Computed values

alpha-cristobalite SiO2 (P41212), Ir substituting for Si, 1 in 8 | PBEsol | net spin magnetization integrated over the cell: 3 Bohr magnetons | largest on-site spin moment: 1.360 Bohr magnetons
AsCsH₂ (Cm), neutral cesium monovacancy (VCs), 48-atom cell | r2SCAN (remark: doubtful: the moment doesn't fit the electron count, so bands are partly filled on this k-mesh) | net spin magnetization integrated over the cell: 0.777 Bohr magnetons | largest on-site spin moment: 0.053 Bohr magnetons
AgF₄Na (I4/mcm), neutral sodium monovacancy (VNa), 24-atom cell | r2SCAN | net spin magnetization integrated over the cell: 0.999 Bohr magnetons | largest on-site spin moment: 0.106 Bohr magnetons
AsO₆SbSr (P312), neutral fluorine interstitial defect (Fᵢ), 27-atom cell | r2SCAN | net spin magnetization integrated over the cell: 1 Bohr magnetons | largest on-site spin moment: 0.441 Bohr magnetons
Li2AgInCl6 (R3), Hg substituting for In, 1 in 4 | PBEsol (remark: doubtful) | net spin magnetization integrated over the cell: 0.402 Bohr magnetons | largest on-site spin moment: 0.053 Bohr magnetons
HgRhF6 (R-3), Sb substituting for Hg, 1 in 4 | HLE16 | net spin magnetization integrated over the cell: 2.998 Bohr magnetons | largest on-site spin moment: 0.688 Bohr magnetons
pyrochlore Ge₂In₂O₇, phosphorus on the oxygen site (PO) (2-fold site), 1 in 28 | PBEsol (remark: doubtful) | net spin magnetization integrated over the cell: 0.111 Bohr magnetons | largest on-site spin moment: 0.034 Bohr magnetons
Ca₂I₆Mn, neutral manganese on the calcium site (MnCa) in a sheet, 36-atom cell | r2SCAN | net spin magnetization integrated over the cell: 25 Bohr magnetons | largest on-site spin moment: 4.677 Bohr magnetons